When the reaction chain-C6* → CCCCC* + C* on Co/Si-terminated CoSi(100) (chain-C6: a chain of bare carbon atoms) is calculated with rev-vdW-DF2 (remark: the barrier may be far too high, as the path may not begin at the reactant's lowest pose), the C–C distance at the transition state (breaking bond) is 2.30 angstrom, the rigid-slab imaginary frequency at the first-order saddle point, given as a positive number is 282 cm⁻¹, the net Bader charge on the adsorbate in the activated complex is -3.82 e and the ZPE correction to the forward barrier is -0.07 eV.
When the dissociation of adsorbed CH₂C(C)CH to adsorbed CH₂CC and CH on the Ru(0001) surface with CN preadsorbed at a coverage of 3.9 nm⁻² (slab area 1.02 × 10⁻¹⁴ cm² per cell) is calculated with rev-vdW-DF2, the C–C distance at the transition state (breaking bond) is 1.87 angstrom, the rigid-slab imaginary frequency at the first-order saddle point, given as a positive number is 416 cm⁻¹, the net Bader charge on the adsorbate in the activated complex is -0.76 e and the ZPE correction to the forward barrier is -0.07 eV.
When the reaction CHCHC* → CHC* + CH* on Rh(211) is calculated with rev-vdW-DF2, the C–C distance at the transition state (breaking bond) is 1.70 angstrom, the rigid-slab imaginary frequency at the first-order saddle point, given as a positive number is 270 cm⁻¹, the net Bader charge on the adsorbate in the activated complex is -0.65 e and the ZPE correction to the forward barrier is -0.08 eV.
When the CH₃CH* fragmentation step giving CH₃* + CH* on a θ-CuAl₂(001) slab terminated by Al is calculated with rev-vdW-DF2, the C–C distance at the transition state (breaking bond) is 2.16 angstrom, the rigid-slab imaginary frequency at the first-order saddle point, given as a positive number is 523 cm⁻¹, the net Bader charge on the adsorbate in the activated complex is -1.94 e and the ZPE correction to the forward barrier is -0.11 eV.
We ran rev-vdW-DF2 on the dissociation of adsorbed CCCC into 2 adsorbed C2 on Si-terminated IrSi(011) (lattice parameters b < a < c) and found that its C–C distance at the transition state (breaking bond) is 2.21 angstrom, its rigid-slab imaginary frequency at the first-order saddle point, given as a positive number is 429 cm⁻¹, its net Bader charge on the adsorbate in the activated complex is -2.03 e and its ZPE correction to the forward barrier is -0.07 eV.
When the reaction chain-C6* → 2 CCC* on Ru/Si-terminated CsCl-type RuSi(110) (chain-C6: a chain of bare carbon atoms) is calculated with rev-vdW-DF2, the C–C distance at the transition state (breaking bond) is 2.10 angstrom, the rigid-slab imaginary frequency at the first-order saddle point, given as a positive number is 282 cm⁻¹, the net Bader charge on the adsorbate in the activated complex is -3.59 e and the ZPE correction to the forward barrier is -0.05 eV.
When c-C5(ads) → CCCCC(ads) on Mo(321) (ring-C5: a ring of bare carbon atoms) is calculated with rev-vdW-DF2, the C–C distance at the transition state (breaking bond) is 2.00 angstrom, the rigid-slab imaginary frequency at the first-order saddle point, given as a positive number is 486 cm⁻¹, the net Bader charge on the adsorbate in the activated complex is -2.64 e and the ZPE correction to the forward barrier is -0.05 eV.
We ran rev-vdW-DF2 on *CCHCHCC → *CHCHCC + *C on β-Mo₂N(001) (Mo/N-terminated) and found that its C–C distance at the transition state (breaking bond) is 1.87 angstrom, its rigid-slab imaginary frequency at the first-order saddle point, given as a positive number is 253 cm⁻¹, its net Bader charge on the adsorbate in the activated complex is -2.61 e and its ZPE correction to the forward barrier is -0.05 eV.
When CCHCHCHC(a) → CHCHCHC(a) + C(a) on TiAl(110) (γ phase, Al-terminated) is calculated with rev-vdW-DF2, the C–C distance at the transition state (breaking bond) is 2.37 angstrom, the rigid-slab imaginary frequency at the first-order saddle point, given as a positive number is 225 cm⁻¹, the net Bader charge on the adsorbate in the activated complex is -4.36 e and the ZPE correction to the forward barrier is -0.06 eV.
When the reaction CCC* → C2* + C* on Ir(211) is calculated with rev-vdW-DF2 (remark: the barrier may be too low, as DFT didn't follow the whole path), the C–C distance at the transition state (breaking bond) is 1.96 angstrom, the rigid-slab imaginary frequency at the first-order saddle point, given as a positive number is 43 cm⁻¹, the net Bader charge on the adsorbate in the activated complex is -0.99 e and the ZPE correction to the forward barrier is -0.05 eV.
We ran rev-vdW-DF2 on the reaction CCCC* → 2 C2* on Si-terminated PtSi(011) (axes b < a < c) and found that its C–C distance at the transition state (breaking bond) is 2.15 angstrom, its rigid-slab imaginary frequency at the first-order saddle point, given as a positive number is 326 cm⁻¹, its net Bader charge on the adsorbate in the activated complex is -2.45 e and its ZPE correction to the forward barrier is -0.09 eV.
When decomposition of adsorbed CH₂C to adsorbed CH₂ and adsorbed atomic carbon on Si-terminated Mo₃Si(110) is calculated with rev-vdW-DF2, the C–C distance at the transition state (breaking bond) is 2.08 angstrom, the rigid-slab imaginary frequency at the first-order saddle point, given as a positive number is 450 cm⁻¹, the net Bader charge on the adsorbate in the activated complex is -2.06 e and the ZPE correction to the forward barrier is -0.09 eV.
When decomposition of adsorbed CH₃C(C)CH to adsorbed CH₃CC and adsorbed CH on Al/Sc-terminated Al₃Sc(111) is calculated with rev-vdW-DF2, the C–C distance at the transition state (breaking bond) is 2.27 angstrom, the rigid-slab imaginary frequency at the first-order saddle point, given as a positive number is 92 cm⁻¹, the net Bader charge on the adsorbate in the activated complex is -2.83 e and the ZPE correction to the forward barrier is -0.06 eV.
When the reaction CH3C(C)C(CH2)CH2* → CH2CCH2* + CH3CC* on Al-terminated RuAl(100) is calculated with rev-vdW-DF2, the C–C distance at the transition state (breaking bond) is 2.17 angstrom, the rigid-slab imaginary frequency at the first-order saddle point, given as a positive number is 332 cm⁻¹, the net Bader charge on the adsorbate in the activated complex is -3.23 e and the ZPE correction to the forward barrier is -0.12 eV.
We ran rev-vdW-DF2 on the reaction acac* → CH3C(CH)O* + CH3CO* on Si-terminated CoSi2(111) (acac: acetylacetonate) and found that its C–C distance at the transition state (breaking bond) is 2.01 angstrom, its rigid-slab imaginary frequency at the first-order saddle point, given as a positive number is 339 cm⁻¹, its net Bader charge on the adsorbate in the activated complex is -2.01 e and its ZPE correction to the forward barrier is -0.04 eV.
When the elementary step cyclo[CCHCHCHCH]* ⟶ CHCHCHCCH* on the Si-terminated (111) facet of NiSi₂ is calculated with rev-vdW-DF2, the C–C distance at the transition state (breaking bond) is 2.33 angstrom, the rigid-slab imaginary frequency at the first-order saddle point, given as a positive number is 438 cm⁻¹, the net Bader charge on the adsorbate in the activated complex is -1.86 e and the ZPE correction to the forward barrier is -0.09 eV.
We ran rev-vdW-DF2 on the reaction (Cp)* → CHCHCHCHCH* on N/Ti-terminated TiN(100) and found that its C–C distance at the transition state (breaking bond) is 2.18 angstrom, its rigid-slab imaginary frequency at the first-order saddle point, given as a positive number is 340 cm⁻¹, its net Bader charge on the adsorbate in the activated complex is -1.19 e and its ZPE correction to the forward barrier is -0.11 eV.
We ran rev-vdW-DF2 on isomerization of cyclic C(CCH₂)CCCHCH(ads) to CH₂CC(C)CHCHC(ads) over Ni/Si-terminated NiSi (111) (remark: the surface itself rearranges; the barrier may be too low, as DFT didn't follow the whole path; a much lower path may exist) and found that its C–C distance at the transition state (breaking bond) is 2.04 angstrom, its rigid-slab imaginary frequency at the first-order saddle point, given as a positive number is 152 cm⁻¹, its net Bader charge on the adsorbate in the activated complex is -3.40 e and its ZPE correction to the forward barrier is -0.07 eV.
When the surface reaction chain-C6(ads) → CCCCC(ads) + C(ads) on the Si-terminated (10-12) surface of TaSi₂ (chain-C6: a chain of bare carbon atoms) is calculated with rev-vdW-DF2 (remark: the surface itself rearranges), the C–C distance at the transition state (breaking bond) is 2.13 angstrom, the rigid-slab imaginary frequency at the first-order saddle point, given as a positive number is 393 cm⁻¹, the net Bader charge on the adsorbate in the activated complex is -5.87 e and the ZPE correction to the forward barrier is -0.07 eV.
When NiAl(110), Al/Ni-terminated: C₂H₄* → 2 CH₂* is calculated with rev-vdW-DF2, the C–C distance at the transition state (breaking bond) is 2.22 angstrom, the rigid-slab imaginary frequency at the first-order saddle point, given as a positive number is 257 cm⁻¹, the net Bader charge on the adsorbate in the activated complex is -1.36 e and the ZPE correction to the forward barrier is -0.14 eV.
When decomposition of adsorbed CCCHCCC to adsorbed CCHCC and adsorbed C2 on Al/Ir-terminated IrAl(110) is calculated with rev-vdW-DF2, the C–C distance at the transition state (breaking bond) is 2.06 angstrom, the rigid-slab imaginary frequency at the first-order saddle point, given as a positive number is 505 cm⁻¹, the net Bader charge on the adsorbate in the activated complex is -2.34 e and the ZPE correction to the forward barrier is -0.07 eV.
When CHC(O)O(ads) → CO₂(ads) + CH(ads) on Cu(111) is calculated with rev-vdW-DF2, the C–C distance at the transition state (breaking bond) is 2.14 angstrom, the rigid-slab imaginary frequency at the first-order saddle point, given as a positive number is 345 cm⁻¹, the net Bader charge on the adsorbate in the activated complex is -0.85 e and the ZPE correction to the forward barrier is -0.06 eV.
We ran rev-vdW-DF2 on the reaction CH2C* → CH2* + C* on Si-terminated C49-TiSi2(021) (axes a < c < b) and found that its C–C distance at the transition state (breaking bond) is 2.08 angstrom, its rigid-slab imaginary frequency at the first-order saddle point, given as a positive number is 392 cm⁻¹, its net Bader charge on the adsorbate in the activated complex is -2.47 e and its ZPE correction to the forward barrier is -0.05 eV.
When CHC* dissociation into CH* and C* on the Al/Rh-terminated RhAl(110) surface is calculated with rev-vdW-DF2, the C–C distance at the transition state (breaking bond) is 2.21 angstrom, the rigid-slab imaginary frequency at the first-order saddle point, given as a positive number is 270 cm⁻¹, the net Bader charge on the adsorbate in the activated complex is -1.81 e and the ZPE correction to the forward barrier is -0.06 eV.
We ran rev-vdW-DF2 on cyclo[CCCH₂CH₂CH(O)CH]* → CCH₂CH₂CH(O)CHC* on W(110) and found that its C–C distance at the transition state (breaking bond) is 1.94 angstrom, its rigid-slab imaginary frequency at the first-order saddle point, given as a positive number is 356 cm⁻¹, its net Bader charge on the adsorbate in the activated complex is -2.25 e and its ZPE correction to the forward barrier is -0.07 eV.
We ran rev-vdW-DF2 on decomposition of adsorbed CH₂CC to adsorbed CH₂C and adsorbed atomic carbon on Al-terminated Al₃Ti(110) (remark: the saddle has no imaginary mode on a rigid slab) and found that its C–C distance at the transition state (breaking bond) is 2.22 angstrom, its net Bader charge on the adsorbate in the activated complex is -3.51 e and its ZPE correction to the forward barrier is -0.03 eV.
We ran rev-vdW-DF2 on CCC* → C2* + C* on the Ni-terminated δ-Ni₂Si(100) surface (b < a < c) (remark: the surface itself rearranges) and found that its C–C distance at the transition state (breaking bond) is 2.04 angstrom, its rigid-slab imaginary frequency at the first-order saddle point, given as a positive number is 114 cm⁻¹, its net Bader charge on the adsorbate in the activated complex is -2.07 e and its ZPE correction to the forward barrier is -0.05 eV.
We ran rev-vdW-DF2 on breakdown of CCO already adsorbed on platinum (111) into CO* and adsorbed C and found that its C–C distance at the transition state (breaking bond) is 1.97 angstrom, its rigid-slab imaginary frequency at the first-order saddle point, given as a positive number is 436 cm⁻¹, its net Bader charge on the adsorbate in the activated complex is -0.25 e and its ZPE correction to the forward barrier is -0.07 eV.